{"compound": "monoclinic ScGaAl₂N₄", "space_group": "#6", "method": "PBEsol", "volume per atom [Å^3/atom]": 11.6}